yttrium cobalt oxide (YCoO₃) (No. 167), (112̄0) facet, 7.9 Å film by DFT (PBE) (remark: doubtful: it includes the strain energy of another functional's geometry) → surface energy 1.14 J/m2
ordered Sn₀.₂₅Si₀.₂₅Ge₀.₅ (No. 31), v_Sn× center, 32-atom cell, from the pure elements by MACE-MPA-0 (machine-learned potential) → formation energy 1.47 eV
1T-HfSe₂ by DFT (LDA) → formation energy -1.33 eV/atom
Al, (111) film, about 12 Å thick, with Sn for the outermost Al by PBE+D3 (remark: doubtful: the k-mesh, or the interpolation on it, may be too coarse) → density of states within about 0.2 eV of the Fermi level 0.430 states/eV per atom
CdPtF6 (R-3), neutral F interstitial, 32-atom cell by DFT (PBEsol) → net spin moment of the cell 0.996 μB, largest spin moment on one atom 0.147 μB
MgZnO2 (R-3m), (11-20) surface, 7.6 Å film by rigid-ion Morse (force field) → surface energy 1.98 J/m2
fluorite-type H₂Lu, Ta_Lu center, 1 in 8 by DFT (LDA) (remark: doubtful: it includes the strain energy of another functional's geometry) → substitution energy 1.80 eV
Sn4Ge3C (P-43m) by DFT (PBE) → density of states within about 0.4 eV of the Fermi level 0.175 states/eV per atom, energy of mixing from SnC and SnGe in the F-43m structure 148.0 meV/atom
scandium indium carbide (ScIn₃C₃) (No. 187) by PET-OMat-S (machine-learned potential) → elastic constant C44 11.66 GPa, Poisson's ratio (Hill average) 0.369, longitudinal speed of sound in a polycrystal 4.493 km/s, transverse speed of sound in a polycrystal 2.049 km/s, elastic Debye temperature 260.9 K
indium gallium aluminum arsenide (InGaAlAs₃) (No. 8), Sn_Ga center (site 2 of 2), 1 in 6 by revPBE+D3(BJ) (remark: doubtful: it includes the strain energy of another functional's geometry) → substitution energy 1.34 eV
TiSiN2O (Cc) by DFT (PBEsol) → volume 14.1 Å³/atom
CuAl₃ intermetallic (No. 12), (010) facet, 5.6 Å film by DFT (PBEsol) → surface energy 1.15 J/m2
strontium ruthenium arsenide (SrRu₂As₂) (No. 139) by DFT (PBE) (remark: doubtful: it includes the strain energy of another functional's geometry) → formation energy -0.64 eV/atom
In3P2As (P3m1), (11-20) surface, 4.3 Å film by DFT (LDA) (remark: doubtful: it includes the strain energy of another functional's geometry) → surface energy 0.59 J/m2
CdAs2O6 (P-31m), (11-20) surface, 4.9 Å film by AM05 (remark: doubtful: it includes the strain energy of another functional's geometry) → surface energy 0.79 J/m2
GeMgO₆SiZn (No. 146) by MACE-MPA-0 (machine-learned potential) → bulk modulus 172 GPa
cesium manganese phosphide (CsMn₂P₂) (No. 139), v_P× center, 25-atom cell by DFT (PBEsol) → density of states within about 0.4 eV of the Fermi level 0.669 states/eV per atom, spin polarisation near the Fermi level -51.67 %, net spin moment of the cell 19.91 μB, largest spin moment on one atom 2.332 μB
niobium germanide (NbGe₂) (No. 139), (001) facet, 12.7 Å film by DFT (r2SCAN) → work function 4.21 eV
tantalum vanadium carbide (Ta₂VC₃) (No. 164), (101̄0) facet, 8.1 Å film by vdW-DF-C09 → work function 4.03 eV
rhenium oxide (ReO₃) (No. 182), under +1.5% of biaxial strain in the (0001) plane by DFT (r2SCAN) (remark: doubtful: the average over energy may be far from the value at the Fermi level itself, and can even change the other way) → density of states within about 0.4 eV of the Fermi level 0.255 states/eV per atom
Au₃Cu intermetallic (No. 123), (110) facet, 8.1 Å film by DFT (PBEsol) → surface energy 1.32 J/m2
ordered Sn₀.₅Ge₀.₅O₂ (No. 113), (100) facet, 4.6 Å film by DFT (PBE) → ionization energy 8.22 eV
Na2NiAlF7 (Imma) by PBE+U → largest spin moment on one atom 1.784 μB; vs measured: Na2NiAlF7 (phase not stated): ordered moment = 1.1 μB (for Ni, 4.2 K, neutron diffraction)
stishovite (O₂Si), v_O× center, 24-atom cell, Si-rich by MACE-MPA-0 (machine-learned potential) → formation energy 3.37 eV
indium selenide (InSe) (No. 160), freestanding sheet, 2 layers by PET-MAD-S 1.6+D3(BJ) (machine-learned potential) → cleavage energy 0.30 J/m2
C₂NTa₆ (No. 149), O_C center (site 1 of 2), 1 in 6 by SevenNet-0 (machine-learned potential) → substitution energy -0.30 eV
Fe₅Co₂Ni₃ intermetallic (No. 123) by PET-OMat-S (machine-learned potential) → formation energy -0.02 eV/atom
R8 Ge (R-3), P substituting for Ge (site 2 of 2), 1 in 32 by DFT (PBE) (remark: doubtful: it includes the strain energy of another functional's geometry) → substitution energy 0.21 eV
Bi₂GeTe₄ (No. 166) by rev-vdW-DF2 → formation energy -0.19 eV/atom; vs measured: formation enthalpy = -149.8 kJ/mol (298 K, EMF)
CNNbTi (No. 119) by DFT (PBEsol) → density of states within about 0.4 eV of the Fermi level 0.349 states/eV per atom
L12 Pt₃Zn (No. 221) by DFT (LDA) → density of states within about 0.2 eV of the Fermi level 0.820 states/eV per atom, mean Fermi velocity 4.605 10⁵ m/s
S₃Sb₂, freestanding sheet by DFT (PBEsol) → electron affinity 4.76 eV